Calculated properties

We ran TASK on a-La2O3/a-SiO2 interface with a nearby oxygen vacancy (0.5 Å into the a-La2O3 from interface 1) (remark: one site in one model; shallow levels aren't counted; a nearby site is lower; a lower state of another sort isn't counted; a lower structure may be missing) and found that its stable charge state at the VBM of amorphous La2O3 is 2 e and its q(E_F = E_CBM), a-La2O3 is 0.00 e.
We ran HISS on an O vacancy near the interface of amorphous La2O3 on amorphous HfO2 (5.4 Å into the amorphous HfO2 from interface 1, at a site bonded to 3 Hf) (remark: one site in one model; shallow levels aren't counted; a lower structure may be missing) and found that its stable charge state at the VBM of amorphous La2O3 is 2 e and its q(E_F = E_CBM), a-La2O3 is -2 e.